Crystal & Theory & Remark & Result \\
\hline
a-Hf0.78W0.22O2.22 & DFT (r2SCAN) & a learned potential made the glass & static dielectric constant 14.8 \\
a-Ge0.45Te0.13Se0.42 & r2SCAN+rVV10 & a learned potential made the glass & mass density 4.835 g/cm3; Young modulus 25.8 GPa; average coordination number 2.89; avg. bond length 2.517 Å; E_form -0.103 eV per atom \\
amorphous Hf55Zr45 oxynitride with 15% N & r2SCAN+rVV10 & a learned potential made the glass & mass density 7.852 g/cm3; Young modulus 143 GPa; average cation coordination number 6.31; avg. bond length 2.128 Å; E_form -3.36 eV per atom \\
amorphous Si54Mg29La11K6 oxide & DFT (r2SCAN) & a learned potential made the glass & static dielectric constant 7.41 \\
a-Si0.68B0.23Al0.09O1.84 & r2SCAN with HSE06's shift & a learned potential made the glass & calculated Tauc band gap 7.61 eV; n at 633 nm 1.468 \\
a-Y2O3 & r2SCAN with HSE06's shift & a learned potential made the glass & calculated Tauc band gap 5.14 eV; n at 633 nm 1.982 \\
amorphous silicon calcium germanium zinc oxide (Ca/(Si+Ca+Ge+Zn) = 0.25, Ge/(Si+Ca+Ge+Zn) = 0.14, Zn/(Si+Ca+Ge+Zn) = 0.07) & r2SCAN with HSE06's shift & a learned potential made the glass & calculated Tauc band gap 5.37 eV; n at 633 nm 1.621 \\
amorphous Zn57Sn43 oxide & DFT (r2SCAN) & a learned potential made the glass & static dielectric constant 14.9 \\
a-Al0.52Si0.25P0.23O1.855 & r2SCAN with HSE06's shift & a learned potential made the glass & calculated Tauc band gap 6.73 eV; n at 633 nm 1.541 \\
a-HfZrLaOxNy (Hf:Zr:La = 39:36:25, O:N = 60:40) & DFT (r2SCAN) & a learned potential made the glass & static dielectric constant 25.2 \\
a-Zr0.55Si0.38Al0.07O1.965 & r2SCAN with HSE06's shift & a learned potential made the glass & calculated Tauc band gap 5.49 eV; n at 633 nm 1.888 \\
a-Hf0.47Ti0.27Al0.26O1.87 & r2SCAN with HSE06's shift & a learned potential made the glass & calculated Tauc band gap 4.44 eV; n at 633 nm 2.093 \\
amorphous Si52Ca22La14B12 oxynitride with 42% N & r2SCAN+rVV10 & a learned potential made the glass & avg. bond length 2.053 Å; E_form -2.35 eV per atom \\
amorphous Si53C40H7 at 2.543 g/cm³ & r2SCAN with HSE06's shift & a learned potential made the glass; this method failed a lab check: refractive index & n at 633 nm 3.062 \\
amorphous Ge38S33Te29 & r2SCAN with HSE06's shift & a learned potential made the glass & n at 1550 nm 3.165 \\
a-Al0.47Mg0.33Si0.2O1.435 & a learned potential & - & mass density 2.765 g/cm3; atomic density 82.28 atoms/nm³; average cation coordination number 4.401 \\
amorphous Ge26Sn10Se64 & DFT (r2SCAN) & a learned potential made the glass & static dielectric constant 11.0 \\
a-Al0.57Y0.33Ti0.1O1.55 & DFT (r2SCAN) & a learned potential made the glass & static dielectric constant 13.2 \\
a-Ti0.68La0.32O1.84 & r2SCAN+rVV10 & a learned potential made the glass & mass density 4.928 g/cm3; Young modulus 108 GPa; average cation coordination number 6.48; avg. bond length 2.187 Å; E_form -3.51 eV per atom \\
amorphous In50Zn44Zr6 oxide & r2SCAN with HSE06's shift & a learned potential made the glass & n at 633 nm 2.131 \\
a-In0.59Al0.22Sn0.19O1.595 & r2SCAN+rVV10 & a learned potential made the glass & mass density 6.247 g/cm3; Young modulus 119 GPa; average cation coordination number 5.50; avg. bond length 2.077 Å; E_form -2.08 eV per atom \\
a-Sr0.4Ta0.38Hf0.22O1.79 & r2SCAN+rVV10 & a learned potential made the glass & mass density 6.858 g/cm3; Young modulus 76.0 GPa; average cation coordination number 6.27; avg. bond length 2.275 Å; E_form -3.35 eV per atom \\
a-Si0.68Al0.23B0.09O1.84 & r2SCAN with HSE06's shift & a learned potential made the glass & calculated Tauc band gap 6.99 eV; n at 633 nm 1.500 \\
amorphous silicon boron aluminum oxide (B/(Si+B+Al) = 0.35, Al/(Si+B+Al) = 0.29) & r2SCAN+rVV10 & a learned potential made the glass & mass density 2.313 g/cm3; Young modulus 61.8 GPa; average cation coordination number 3.72; avg. bond length 1.599 Å; E_form -2.85 eV per atom \\
amorphous P12Se88 & r2SCAN with HSE06's shift & a learned potential made the glass & n at 1550 nm 2.663 \\
amorphous Ge44Se44Te12 & DFT (r2SCAN) & a learned potential made the glass & static dielectric constant 17.9 \\
a-Si0.59B0.21P0.13Ge0.07O1.96 & r2SCAN with HSE06's shift & a learned potential made the glass & calculated Tauc band gap 6.71 eV; n at 633 nm 1.492 \\
a-In0.7Si0.3O1.65 & r2SCAN with HSE06's shift & a learned potential made the glass & n at 633 nm 1.897 \\
amorphous Sn43Zn35Mg22 oxide & DFT (r2SCAN) & a learned potential made the glass & static dielectric constant 14.1 \\
a-Hf0.54Si0.24Ti0.11Zr0.11O2 & r2SCAN+rVV10 & a learned potential made the glass & mass density 6.768 g/cm3; Young modulus 124 GPa; average cation coordination number 5.75; avg. bond length 2.015 Å; E_form -3.46 eV per atom \\
a-Si0.49Al0.26B0.25O1.745 & r2SCAN with HSE06's shift & a learned potential made the glass & calculated Tauc band gap 6.92 eV; n at 633 nm 1.506 \\
amorphous Ge14Se69Te11S6 & DFT (r2SCAN) & a learned potential made the glass & static dielectric constant 10.8 \\